Compound, Functional, Result
C15 PrMg₂(111) on hexagonal VB₂(101̄1), r2SCAN+rVV10, work of separation W_sep 2.66 J m-2; shortest interfacial contact distance 2.35 Å; contact potential -1.47 eV
B1 KI(110) on hexagonal MoSe₂(0001), r2SCAN+rVV10, work of separation W_sep 0.232 J m-2; shortest interfacial contact distance 3.59 Å; interface dipole potential step ΔV -0.218 eV